Computed values

r²SCAN+rVV10 gives P63/mmc Ti3Al(0001) on P4/nmm LaOF(001) (remark: this method failed a lab check: work of separation) a work per unit area to separate the interface into two free surfaces of 1.67 J m-2.